Calculated properties

compound; space group; functional; formation enthalpy [eV per atom]
BaSrFe₄O₈; P2₁; r2SCAN; -2.2
NaAg₃S₂; R3̄m; r2SCAN; -0.4
SrCaI4; P2/m; r²SCAN+rVV10; -1.9
Co₆H; C2/m; r2SCAN; 0.1